First-principles data

Formula & Symmetry & System & Theory & Result \\
\hline
Ca2CoO3 & Immm & on the lattice of Ca2MnO3 & GGA-PBEsol & reflectance (589 nm) 21.92 %; refractive index at a wavelength of 589 nm 2.755; imaginary part of the refractive index at 589 nm 0.122; refractive index at a wavelength of 193 nm 1.956; imaginary part of the refractive index at 193 nm 0.900 \\
tetragonal WAlCu & No. 107 & - & GGA-PBEsol & reflectance (589 nm) 57.79 %; imaginary part of the refractive index at 589 nm 3.550; refractive index at a wavelength of 193 nm 1.473 \\
monoclinic TaVSi6C8 & No. 6 & [100] axis strained uniaxially by +3% & r²SCAN & reflectance (589 nm) 29.73 %; refractive index at a wavelength of 589 nm 3.321; imaginary part of the refractive index at 589 nm 0.483; refractive index at a wavelength of 193 nm 2.947; imaginary part of the refractive index at 193 nm 1.552 \\
trigonal TiNb3Se8 & No. 164 & - & r2SCAN+D3(BJ) & reflectance (589 nm) 27.12 %; refractive index at a wavelength of 589 nm 1.858; imaginary part of the refractive index at 589 nm 1.425; refractive index at a wavelength of 193 nm 1.484; imaginary part of the refractive index at 193 nm 1.809 \\